compound	space group	theory	density of states within about 0.2 eV of the Fermi level [states/eV per atom]	spin polarisation near the Fermi level [%]	largest spin moment on one atom [μB]
Gd3ScS	Pm-3m	TM	1.500	-23.17	6.938